First-principles data

1. Si(001)-2×1 surface without adsorbates, band of the bend of SiH bonded to three Si (the lower in wavenumber of 2 such; one mode per cell) at the reacting site after the step BH3(g) → BH2* + H* (at the two atoms of one dimer (bare Si and bare Si)), lateral cell size 2.4 nm²: r2SCAN+rVV10 (remark: the product may have lower forms) harmonic wavenumber 573 1/cm, harmonic band position after H → D exchange 438 1/cm
2. hydroxylated α-cristobalite SiO2(101) (single silanols, 4.9 OH/nm²), band of the bend of OH bonded to Si (the higher in wavenumber of 2 such; one mode per cell) at the reacting site before the step O-SiH2I* + H2O → O-SiH2(OH)* + HI (earlier: SiH2I2 binds at O-H and loses I as HI), lateral cell size 1.6 nm²: r2SCAN+rVV10 (remark: such values missed their lab check in r2SCAN+rVV10) harmonic wavenumber 913 1/cm, harmonic band position after H → D exchange 659 1/cm